N on Si's site next to interstitial H in diamond cubic Si (space group Fd-3m) (charge 0, C3v symmetry, local vibrational mode: the 3rd highest of 3, a bend or wag of H across its bond to Si, 2-fold degenerate) was studied in r²SCAN, where its harmonic wavenumber equals 607 cm-1 and its harmonic wavenumber (64-site cell, one k-point) equals 621 cm-1.
The band of the C-C stretch of CH bonded to two C and Hf (mixed with the bend of CH bonded to two C and Hf; C-C stretch of CH3 bonded to C; the 3rd highest in wavenumber of 3 such; 2 modes per cell) at the reacting site after the step O-H* + Hf(MeCp)2Me(OMe) → O-Hf(MeCp)2(OMe)* + CH4 on low-cristobalite SiO2(101) (single-silanol coverage: 4.9 nm⁻²) (1.6 nm² surface cell) was studied in r2SCAN+rVV10 (remark: such values missed their lab check in r2SCAN+rVV10; the product may have lower forms), where its harmonic wavenumber (intensity-weighted mean) equals 1265 cm-1 and its harmonic wavenumber with D in place of H equals 1219 cm-1.
A carbon–boron defect pair (CN–BSi) in beta-Si3N4 (charge +1, C1 symmetry, local vibrational mode: the 2nd highest of 3) was studied in PBEsol at r2SCAN's lattice (remark: may lie within the host's longitudinal optical band), where its harmonic wavenumber equals 1137 cm-1.
Within r2SCAN+rVV10, the band of the O-H stretch of OH bonded to three Hf (one mode per cell) at the reacting site after the step O-H* + HfCl4 → O-HfCl3* + HCl on hydroxylated m-HfO2(001) with 7.6 bridging OH/nm² (1.1 nm² surface cell) (remark: such values missed their lab check in r2SCAN+rVV10; the product may have lower forms) is found to have a harmonic wavenumber of 3735 cm-1, an anharmonic wavenumber (Morse estimate) of 3546 cm-1 and a harmonic wavenumber with D in place of H of 2718 cm-1.